Simulation summary

Compound; Case; Theory; Remark; Position of the +2/0 charge transition level relative to the valence-band maximum of 4H-SiC [eV]; Position of the +1/0 charge transition level relative to the valence-band maximum of 4H-SiC [eV]; Position of the 0/-1 charge transition level relative to the valence-band maximum of 4H-SiC [eV]
interstitial C defect in the near-interface region of a SiO2/4H-SiC(1-100) stack; 1.0 Å into the amorphous SiO2 from interface 2, bonded to 1 C + 1 O at charge +2, bonded to 1 C + 1 O + 1 Si at charge -2; r²SCAN; "one site in one model; one charge is only metastable; includes a wider rearrangement of the stack; the defect moves or rebonds away from this site; not converged with the cell's size; the same calculation in HSE06 missed its lab check"; -0.15; -0.31; 3.47